Calculated properties

Formula; Symmetry; Case; Method; Remark; Result
triclinic Ti₄GeSi₇; P1̄; -; DFT (r2SCAN); 44% if the elements aren't told apart; fraction of the Wulff shape covered by the predominant {hkl} family 12 %
monoclinic calcium titanium tungsten oxide (Ca₂TiWO₆); P2₁/c; (111) slab; r2SCAN+U+rVV10; -; surface energy γ 1.53 J m-2